DFT results

compound, space group, system, method, remark, result, expt.
Fe2NiP, I-4, -, DFT-PBE, -, E_form -0.39 eV atom⁻¹, -
Sn2HfF8, C2/m, -, SCAN+rVV10, doubtful: it relaxed to a cell whose proportions differ from the given one's by over 8%, average volume per atom 16.2 Å3/atom, -
Rb3CsAg2Bi2, Pm, -, DFT-PBEsol, doubtful, mh* (harmonic average over directions) 2.306 m_e, -
Mn3Zn11, Immm, under biaxial strain of -3% in the (001) plane, MACE-MPA-0 (machine-learned potential), -, average volume per atom 14.3 Å3/atom, -
Y2FeNiGe4, Amm2, -, hybrid DFT (HSE06), -, average volume per atom 17.6 Å3/atom, -
C2N2Te3, Pnma, at 1 GPa, rVV10, -, average volume per atom 24.1 Å3/atom, -
Ag3Zn6Ga2BO12, I222, under biaxial strain of +0.75% in the (010) plane, DFT (r2SCAN), -, longest Zn–neighbour distance in the first coordination sphere 2.013 Å; perpendicular strain ε⊥ along the (010) normal -1.302 %, -
HgIn4Sb4Se, R3m, -, DFT (r2SCAN), -, theoretical band gap 0.00 eV, -
SbSe2, C2/m, under biaxial strain of +1% in the (001) plane, GW (G0W0 from r²SCAN), -, theoretical band gap 1.18 eV, -
CsRbLaRuO6, F-43m, -, PBEsol+DMFT, -, largest persistent d-electron local moment in the paramagnet 0.509 μ_B; max. instantaneous d moment 1.763 μ_B; quasiparticle mass enhancement 1.256, -
ZrSn2PtSe8, P2/m, -, HSE06+D3, -, average volume per atom 25.8 Å3/atom, -
C6H8O4, P1, external pressure of 4 GPa, rVV10, doubtful, CBM effective mass 2.43 m_e, -
K2Pd2CoS4, Fmmm, "collinear AFM, moments changing sign from one (100) plane to the next", DFT (r2SCAN), -, total magnetic moment per atom 0.00 μB/atom, -
LaVMnP2, I-4m2, at the lattice parameters of SrVMnP2, DFT (r2SCAN), doubtful, theoretical band gap 0.00 eV, -
CoPd2Zn, P4mm, +1.5% biaxial strain in the (001) plane, DFT-PBEsol, -, orbital moment m_orb of the most strongly magnetic element 0.091 μ_B; strain energy per atom 1.804 meV per atom; mean in-plane stress σ∥ (positive = tensile) 1.328 GPa, -
Al6AsP5, Cm, "+2% strain along [001], no Poisson relaxation", GFN1-xTB (tight binding), -, strain energy per atom 3.226 meV per atom; tension-positive uniaxial stress 2.334 GPa, -
HfZrRu2N4, P3m1, -, rev-vdW-DF2, -, density of electronic states g(E) within roughly 0.2 eV on either side of the Fermi level 0.398 states/eV per atom, -
defect chalcopyrite HgIn2Te4, -, -, WC, doubtful: it includes the strain energy of another functional's geometry, E_form -0.24 eV atom⁻¹, -
C4H6O, C2/c, -, rVV10, -, theoretical band gap 3.35 eV, -
ZnAl4As4S, R3m, under biaxial strain of -2.4% in the (0001) plane, MS2, -, CBM effective mass 0.34 m_e, -
Ti2InN, R3m, -, PBEsol+DMFT, -, theoretical band gap 0.00 eV, "Ti2InN (Cr2AlC type, P63/mmc): band gap = 0 eV (a metal, no gap)"
BaSrAl4S8, C222, -1% biaxial strain in the (100) plane, hybrid DFT (HSE06), -, longest Sr–neighbour distance in the first coordination sphere 3.185 Å; perpendicular strain ε⊥ along the (100) normal 0.333 %, -
FeCoNi6, Cmcm, under biaxial strain of +1% in the (010) plane, MEAM (force field), -, strain energy per atom 1.568 meV per atom; mean in-plane stress σ∥ (positive = tensile) 2.229 GPa, -
Ca4HgPb2, R-3m, -, DFT-PBEsol, -, cell length a 5.364 Å; c 26.22 Å; crystal density 5.912 g/cm3; average nearest-neighbor distance ⟨dNN⟩ 3.258 Å, -